DFT results

1. shorted wurtzite-Al$_{0.67}$Sc$_{0.33}$N (0001) capacitor with Pt(111) as the lower and Pd(111) as the upper electrode, 8 cation planes thick, ordered alloy with zigzag chains of the rarer cation, fcc Pt and fcc Pd strained to fit the film, abrupt single-domain model, polarized toward the top interface, at the interface that the polarization points away from: r2SCAN+rVV10 (remark: not checked against measurements) area-normalised count of contacts from film nitrogen to electrode platinum 10.9 per nm², smallest interatomic separation between film-side N and electrode-side Pt 2.09 Å, mean interfacial bond length between film N and electrode Pt 2.12 Å, area-normalised count of contacts from film scandium to electrode platinum 14.5 per nm², smallest interatomic separation between film-side Sc and electrode-side Pt 2.66 Å, mean interfacial bond length between film Sc and electrode Pt 3.31 Å